DFT results

Crystal; Case; Functional; Carbon–carbon distance in the transition structure (bond being broken) [Å]; Modulus of the imaginary harmonic frequency of the transition structure on a rigid slab [cm^-1]; net QTAIM charge on the adsorbate in the transition state [e]; Change in forward activation energy on including zero-point energy [eV]
bond scission in CH3C(CH2)N* giving CH3CN* and CH2* on the Si-terminated (111) facet of CoSi2 bearing 16.1 Si adatoms per nm²; A = 1.12 nm²; rev-vdW-DF2; 2.50; 231; -2.08; -0.12